DFT results

crystal  symmetry  functional  result
C15H19ClN2OS  P-1, No. 2  r2SCAN+rVV10  Vzz(O) -15.6 ×10²¹ V/m²; EFG asymmetry parameter η at the O site 0.11; magnitude of e²qQ/h at the O site 9.65 MHz; O NQR frequency ν_NQR (highest line) 2.89 MHz; Vzz(S) 20.4 ×10²¹ V/m²; EFG asymmetry parameter η at the S site 0.71
Al12Bi2Ba6O27  R3, No. 146  r2SCAN shifted to the HSE06 gap  index of refraction at 589 nm for light polarized perpendicular to the c-axis 1.78; refractive index for 589 nm light polarised parallel to the c-axis 1.80
PdSn3  Cmce  DFT-r2SCAN  volume-normalised absorption cross-section of a small spherical particle in water over 400–700 nm 9.7 μm²/μm³; volume-normalised absorption cross-section of a small spherical particle in water over 700–1350 nm 2.9 μm²/μm³
Sr3Ca2YTe6  C2/m  r2SCAN+rVV10  Sr 4d partial density of states at the Fermi level per eV per Sr atom 0.28; Ca 3d partial density of states at the Fermi level per eV per Ca atom 0.18; Y 4d partial density of states at the Fermi level per eV per Y atom 1.17; Te 5s partial density of states at the Fermi level per eV per Te atom 0.001; Te 5p partial density of states at the Fermi level per eV per Te atom 0.030